When a Hf atom (bonded to 6 O at 2.00 to 2.31 Å and 1 F at 2.08 Å; bonded to the added F; 3.2 Å into the amorphous HfO2 from the electrode's outer plane) at interstitial F (2.5 Å into the amorphous HfO2 from the electrode's outer plane) in a stack of amorphous HfO2 film with TiN(001) top and bottom electrodes and 5.2 × 10¹⁴ cm⁻² of extra oxygen is calculated with r2SCAN ΔSCF (remark: atoms' shifts narrowly missed their lab check; one small model of the interface; the stack has a lower, rebuilt form; includes a wider rearrangement of the stack; atoms move off their sites; the oxide's binding energies are probably too high), the Fermi-referenced Hf 4f binding energy of the solid minus the vacuum-referenced value for HfF4 gas is -8.90 eV.